formula	space group	system	functional	result
W3VS7Te	P1	Ta replacing W (next to 6 S), 1 of 6 replaced	HSE06+D3(BJ)	density of states within about 0.4 eV of the Fermi energy 0.248 states/eV per atom
Ba8Cu3Au3Zn2	Fmm2	-	DFT-HSE06	density of states within about 0.4 eV of the Fermi energy 0.626 states/eV per atom; formation energy referenced to the Pmm2 phases of Ba4Au3Zn and Ba4Cu3Zn -5.518 meV/atom
Pt3AgCu8	C2/m	-	DFT-r2SCAN	density of states within about 0.4 eV of the Fermi energy 0.392 states/eV per atom
Sc3O	P6322	neutral N interstitial, 24-atom cell	HSE03	density of states within about 0.4 eV of the Fermi energy 0.863 states/eV per atom